Calculations on a free-standing 1.05 nm thick (110) film of RuAl (Pm-3m) (5 atomic layers, 300 K, current along [1-10]) with RPBE on rescaled r²SCAN geometries (remark: not checked against measurements; functionals differ widely on its moments) yield a ballistic conductance per width of 12.5 G₀/nm, a ballistic conductance per cross-sectional area of 0.907 ×10¹⁵ S/m², a ratio to the bulk's ballistic conductance per area of 0.683 and a ratio to the bulk's conductivity (at the same constant relaxation time) of 0.524. With r2SCAN meta-GGA, we obtain for the $\mathrm{W_{Ga}}$ defect in monoclinic Ga$_2$O$_3$ (on the Ga site with 6 O neighbours at a mean 2.00 Å, net spin 2 μB at charge +1 and 3 μB at charge 0) (remark: one charge would lose its carrier to a band; this method missed its lab check) a transition level above valence band (+1/0) of 3.22 eV and a transition level below conduction band (+1/0) of -0.20 eV. With r²SCAN+rVV10 on rescaled r²SCAN geometries, we obtain for the V_Ru–H complex in RuTi (Pm$\bar{3}$m) (H next to 1 Ru and 4 Ti) (remark: not checked against measurements) a binding energy of interstitial H to the vacancy (positive if they attract, without zero-point energy) of 1.01 eV and a binding energy of interstitial H to the vacancy (positive if they attract, with zero-point energy from r2SCAN) of 1.04 eV. Calculations on an F atom (bonded to N; one of 3 alike) of intact adsorbed NF3 on uncovered (0001) face of ruthenium (coverage 0.99 per nm²) with r²SCAN ΔSCF on r²SCAN+rVV10 geometries (remark: its lab check passed, but had no case like this; at best metastable, as a reacted form is lower) yield a core-level F 1s binding energy (from the Fermi level, calibrated to one measured line) of 685.50 eV. Calculations on the $\mathrm{V_{Zn}}$ defect in wurtzite ZnO (P6$_3$mc) (charge +1, spin 3/2, about C3v symmetry, nucleus: O with 3 Zn at 1.91 Å, 3.41 Å from the atom with the most spin) with PBEsol on HSE06 geometries yield an isotropic ¹⁷O hyperfine coupling a of -3.92 MHz, an axial ¹⁷O hyperfine coupling b (A∥ = a + 2b) of -6.33 MHz, a quadrupole coupling eQVzz/h of ¹⁷O of 0.84 MHz and a net spin on the atom (in its Voronoi cell) of 0.175 electrons. With r²SCAN+rVV10, we obtain for Ce-doped tetragonal ZrO$_2$ (P42/nmc) with 6.25% of the cation sites substituted (clamped to the polar phase's (111) plane at +1% biaxial strain, in its own lowest orientation, one quasi-random Zr30Ce2O64 cell) a mean Born effective charge of Ce of 5.42 e, a mean Born effective charge of Zr of 5.46 e and a mean Born effective charge of O of -2.73 e. Calculations on gaseous ZnCl(OH)⁻ (doublet, anion of: chloro(hydroxo)zinc) with ωB97X-D3(BJ) yield a harmonic wavenumber (mode 1 of 6 in ascending order) of 116 cm-1, a harmonic wavenumber (mode 2 of 6 in ascending order) of 264 cm-1, a harmonic wavenumber (mode 3 of 6 in ascending order) of 303 cm-1, a harmonic wavenumber (mode 4 of 6 in ascending order) of 516 cm-1, a harmonic wavenumber (mode 5 of 6 in ascending order) of 739 cm-1 and a harmonic wavenumber (mode 6 of 6 in ascending order) of 3858 cm-1. Calculations on an In atom (neighbours O at 2.07, 2.15, 2.21, 2.23 and 2.24 Å; nearest metal Zn at 3.16 Å; 5.44 Å from the defect) at an O vacancy (charge +1; the missing O was bonded to 1 In, 1 Ga and 1 Zn; nearest metals In at 2.3 Å, Zn at 2.3 Å, Ga at 2.6 Å, Zn at 3.2 Å and Ga at 3.6 Å) in amorphous multicomponent oxide with In, Ga and Zn cations in a mole ratio of 1:3:2 with HSE06 on r²SCAN geometries (remark: a learned potential made the glass; it may ionize in a larger cell; this form is never the stable one in HSE06) yield a net s spin on the atom (in its PAW sphere) of 0.003 electrons, a net p spin on the atom (in its PAW sphere) of 0.000 electrons and a net d spin on the atom (in its PAW sphere) of 0.000 electrons. Calculations on an In atom (bonded to 5 O; to 6 O without the defect; 2.67 Å from the defect) at an O vacancy (charge +2; the missing O was bonded to 2 In, 1 Ga and 1 Zn; nearest metals Ga at 2.0 Å, Zn at 2.0 Å, In at 2.2 Å, In at 2.7 Å and In at 2.8 Å) in low-density a-InGaZnO$_4$ (ρ = 5.53 g/cm³) with LAK on r²SCAN geometries (remark: such values missed their lab check, which had only other elements; a learned potential made the glass) yield a quadrupole coupling C_Q of ¹¹⁵In of 141 MHz. Calculations on a neutral Mg atom interacting with a neutral Ba atom in vacuum (lowest electronic state found) with scalar-relativistic r²SCAN yield an energy of the next electron configuration found above the lowest (2.4 Å apart) of 0.57 eV, an energy of the next electron configuration found above the lowest (2.6 Å apart) of 0.32 eV, an energy of the next electron configuration found above the lowest (2.8 Å apart) of 0.05 eV, an energy of the next electron configuration found above the lowest (3 Å apart) of 0.19 eV, an energy of the next electron configuration found above the lowest (3.25 Å apart) of 0.17 eV and an energy of the next electron configuration found above the lowest (3.5 Å apart) of 0.02 eV. With r²SCAN+rVV10//rev-vdW-DF2, we obtain for the reaction TiNCl* + H* → TiN* + HCl* on N/Ti-terminated TiN(100) (remark: the same calculation in rev-vdW-DF2 missed its lab check; freeing the products takes more than this barrier; a lower minimum lies just before the saddle; only an estimate, as no saddle converged; a reactant or product has no intact minimum) an activation barrier from the separately adsorbed reactants of 2.52 eV. With r²SCAN+rVV10, we obtain for monoclinic (P21/c) HfO$_2$:Ce, 6.25% cation substitution, dopants in successive adjacent cation planes perpendicular to the polar phase's c direction (stress-free, Hf30Ce2O64 cell) a mean Born effective charge of Ce of 5.45 e, a mean Born effective charge of Hf of 5.17 e and a mean Born effective charge of O of -2.60 e. Calculations on the reaction O-H* + MoO2Cl2 → O-MoO2Cl* + HCl at a full inhibitor layer of (dimethylamino)trimethylsilane (bound by SiMe3(NMe2) + H* → SiC3H9* + C2H7N; 2.7 per nm²), less one molecule per cell, on Mo native oxide, modeled as a-MoO$_3$ with 4.1 OH/nm² (1.46 nm² cell) with optB88-vdW//r²SCAN+rVV10 (remark: not checked against measurements; from a constrained structure, not a true saddle; one patch of a glass that a learned potential made) yield a transition-state energy (relative to the separated reactants) of -0.28 eV, an activation barrier (from the adsorbed state) of 0.77 eV and a shift of the transition-state energy by the inhibitor (inhibited less uninhibited surface, each at its best site) of -0.27 eV. With r²SCAN+rVV10//rev-vdW-DF2, we obtain for CH$_2$CHCCH* dissociation to CHCHCCH* + H* at the (211) surface of iridium (remark: not checked against measurements) a reaction energy (each species adsorbed separately) of -0.32 eV. Calculations on the dissociation of AlH(N(CH$_3$)$_3$)* into Al(N(CH$_3$)$_3$)* and H* on Al/Ir-terminated IrAl(110) with harmonic transition-state theory on RPBE//rev-vdW-DF2 (remark: a bond is so stretched that an adsorbate may be little more than its pieces) yield a log10 of the forward rate constant in s⁻¹ (200 °C) of 13.0, a log10 of the forward rate constant in s⁻¹ (300 °C) of 13.1 and a log10 of the forward rate constant in s⁻¹ (400 °C) of 13.1. With RPBE on rescaled r²SCAN geometries, we obtain for a free-standing 0.94 nm diameter [111] nanowire of Mo (Im-3m) (12 atoms per repeat, 300 K, current along the wire) (remark: not checked against measurements; functionals differ widely on its moments; the k-mesh may miscount a channel) a ballistic conductance of 10.2 G₀, a ballistic conductance per cross-sectional area of 1.13 ×10¹⁵ S/m², a ratio to the bulk's ballistic conductance per area of 0.923 and a ratio to the bulk's conductivity (at the same constant relaxation time) of 0.546. Calculations on F migration by the interstitial mechanism in W (Im-3m) (at the highest saddle for diffusion in three dimensions, F next to 5 W) with r2SCAN meta-GGA yield a shortest F-W distance of 1.98 Å, a distance of F from the nearest ideal W site of 1.65 Å and a length of F's hop of 1.12 Å. With r²SCAN + T-matrix and Boltzmann transport, we obtain for the O vacancy in rock-salt MgO (charge +2, no free-carrier scattering, 1e20 defects/cm³) (remark: this method missed its lab check on dopants that give free carriers; the defect's scattering is probably a little low; a lower structure may have been missed; this charge state may not be the stable one) a mean phonon-defect scattering rate (2 THz) of 1.3 ns⁻¹, a mean phonon-defect scattering rate (3 THz) of 6.1 ns⁻¹, a mean phonon-defect scattering rate (4 THz) of 15 ns⁻¹, a mean phonon-defect scattering rate (6 THz) of 48 ns⁻¹, a mean phonon-defect scattering rate (8 THz) of 160 ns⁻¹ and a mean phonon-defect scattering rate (12 THz) of 170 ns⁻¹. With r²SCAN+rVV10, we obtain for a freestanding (010)-oriented monoclinic Hf$_{0.5}$Zr$_{0.5}$O$_2$ (P21/c) thin film with a thickness of 6 cation layers (Hf and Zr in alternate planes, with 1 × (O replaced by 2 F) on each face per 27 Å² cell) (remark: not checked against measurements) a spacing between cation layers 1 and 2 (counted from the face with the higher vacuum level) of 2.603 Å, a spacing between cation layers 2 and 3 (counted from the face with the higher vacuum level) of 2.615 Å, a spacing between cation layers 3 and 4 (counted from the face with the higher vacuum level) of 2.602 Å, a spacing between cation layers 4 and 5 (counted from the face with the higher vacuum level) of 2.606 Å and a spacing between cation layers 5 and 6 (counted from the face with the higher vacuum level) of 2.604 Å. With RPBE, we obtain for the Ru adatom on the CsCl-type RuSi(211) surface with mixed Ru/Si termination (ideal cut) (remark: not checked against measurements; its lowest form is Ru on Si's site plus Si adatom; uses lower magnetic states in which it wasn't relaxed; this ideal face wouldn't be stable in equilibrium) an effective formation energy (against the bulk, stoichiometric crystal at 300 °C) of 1.86 eV. With optB88-vdW//rev-vdW-DF2, we obtain for the reaction Rh(Me-amd)(CO)2(g) + 9/4 O2(g) → Rh(s) + 2 CO2(g) + 2 HCN(g) + 2 CO(g) + 3 H2(g) + 1/2 H2O(g) (Me-amd: N,N'-dimethylacetamidinate) (remark: this method missed its lab check, putting depositions too far uphill) an electronic reaction energy of -4.38 eV, a reaction free energy with each gas at 1 bar (200 °C) of -9.12 eV, a reaction free energy with each gas at 1 bar (300 °C) of -9.94 eV and a reaction free energy with each gas at 1 bar (400 °C) of -10.77 eV. Calculations on a Ga atom (bonded to 4 O; 3.51 Å from the defect) at an O vacancy holding one H (charge +1; as H on metal; the missing O was bonded to 1 In and 3 Zn; nearest metals Zn at 2.0 Å, In at 2.1 Å, Zn at 2.4 Å, Zn at 2.5 Å and Zn at 3.4 Å) in amorphous In-Ga-Zn oxide (In:Ga:Zn = 3:1:2) with HSE06 on r²SCAN geometries (remark: such values missed their lab check; a learned potential made the glass) yield a quadrupole coupling C_Q of ⁷¹Ga of 14.4 MHz. With HSE06 hybrid DFT, we obtain for an O vacancy (charge +1; the missing O was bonded to 1 In and 2 Ga; nearest metals In at 2.0 Å, Ga at 2.0 Å, Ga at 3.1 Å, Ga at 3.1 Å and Ga at 3.5 Å) in amorphous In-Ga oxide (In:Ga = 1:5) (remark: not checked against measurements; a learned potential made the glass) an energy relative to the mean of the two neighbouring charge states (positive if this form is never stable) of 0.67 eV. Calculations on the reaction CH2NCH* → CH2NC* + H* on Ni/Si-terminated NiSi(010) (axes b < a < c) with optB88-vdW//rev-vdW-DF2 (remark: the same calculation in rev-vdW-DF2 missed its lab check) yield an activation barrier from the adsorbed reactant of 1.25 eV. With TASK on r²SCAN geometries, we obtain for InP (F-43m) at 6.25% Te occupancy of the P site (1.2×10²¹ Te atoms per cm³) (periodic array of neutral dopants, at the undoped r2SCAN+rVV10 lattice, no spin-orbit coupling) (remark: the same calculation in HSE06 missed its lab check; the sampled k-points may miss some valleys) a Fermi level above the valence band edge of 2.651 eV, a rise of the absorption edge of 0.951 eV, an optical effective mass of the electrons of 0.304 m_e and a unscreened plasma energy of 2.36 eV. Calculations on the $\mathrm{B_{Ge}}$ defect in alpha-quartz GeO$_2$ (P3$_1$21) (charge +1, spin 1, about C1 symmetry, nucleus: B with 4 O at 1.38 to 1.56 Å, part of the defect, 1.56 Å from the atom with the most spin) with PBEsol on HSE06 geometries (remark: a lower, rearranged state exists) yield an isotropic ¹¹B hyperfine coupling a of -14.6 MHz, an axial ¹¹B hyperfine coupling b (A∥ = a + 2b) of 0.51 MHz, a quadrupole coupling eQVzz/h of ¹¹B of -1.02 MHz and a net spin on the atom (in its Voronoi cell) of -0.023 electrons. With ωB97X-D3(BJ), we obtain for gaseous AlMeI2⁻ (doublet, anion of: diiodo(methyl)aluminium) a zero-point energy of 1.011 eV, a lowest harmonic wavenumber of 60 cm-1 and a highest harmonic wavenumber of 3115 cm-1. With r²SCAN ΔSCF, we obtain for a Zr atom (bonded to 4 O at 1.93 to 2.14 Å and 2 Pt at 2.78 to 2.93 Å; 2.3 Å into the amorphous ZrO2 from the electrode's outer plane) in a stack of Pt(111)/a-ZrO$_2$/Pt(111) (remark: atoms' shifts narrowly missed their lab check; one small model of the interface; the oxide's binding energies are probably too high) a difference of the Zr 3d binding energy from that of gaseous ZrF4 (the solid's counted from the Fermi level, and the gas's from the vacuum level) of -10.44 eV. Calculations on Ni at the Σ9 (221)[1$\bar{1}$0] symmetric tilt grain boundary in fcc Cu (substituting for Cu, 1.3 solute atoms per nm²) with r²SCAN + Landauer transport (remark: this method missed its lab check on pure metals' clean boundaries; the solute hardly binds there; the solute's site lies off the boundary plane; may not be converged) yield a specific resistance added to the clean boundary's of 0.018 fΩ m², a specific resistance of 0.267 fΩ m², a mean electron reflection probability of 23.3 % and a Landauer conductance per area of 0.8732 ×10¹⁵ S/m². With r²SCAN+rVV10, we obtain for the reaction N-Hf(NH2)(NMe2)2* + NH3 → N-Hf(NH2)2(NMe2)* + HNMe2 (co-reactant's ligand exchange; following N-H* + Hf(NMe2)4 → N-Hf(NMe2)3* + HNMe2 and then N-Hf(NMe2)3* + NH3 → N-Hf(NH2)(NMe2)2* + HNMe2; the grafted Hf is bonded to one NH and one NH2 of the surface) on β-Si$_3$N$_4$(0001) surface with 6.0 NH$_2$/nm² and 6.0 NH/nm² (1.50 nm² cell) (remark: not checked against measurements) an adsorption energy before reaction (negative if bound) of -0.59 eV, a reaction energy (from the separated reactants to the separated products) of 0.34 eV, a reaction energy (from the separated reactants to the separated products, at the best site found) of 0.17 eV, a reaction energy (from the separated reactants to the adsorbed products, before desorption) of -0.18 eV and a desorption energy of the gaseous product of 0.52 eV. With ωB97M-V/SMD//B3LYP-D4 with no outer waters, we obtain for the reaction [Y(H$_2$O)$_8$]³⁺ + Cl⁻ ⇌ [YCl(H$_2$O)$_7$]²⁺ + H$_2$O in aqueous solution (remark: this method missed its lab check; the method's mean absolute error on like measurements is 8.1 log units) a log10 of the binding constant at 25 °C of 5.7 and a standard Gibbs energy of reaction at 25 °C of -32.7 kJ/mol. Calculations on Si substituting for one Co atom at a depth of 3.8 Å in Si-terminated CoSi$_2$(111) with rev-vdW-DF2 (remark: this method missed its lab check on pure metals; the thin clean slab is slightly more stable with its upper planes slid) yield a substitution energy (Si taken from solid Si, Co returned to ferromagnetic solid Co) of 1.89 eV.